First-principles data

monoclinic HfO2 (No. 14), Rh in an interstitial position, +2 charge state, S = 1/2, near-Ci symmetry by r2SCAN on HSE06 geometries => net spin on all the Hf atoms 0.00 electrons, net spin on all the O atoms 0.21 electrons, net spin on all the Rh atoms 0.79 electrons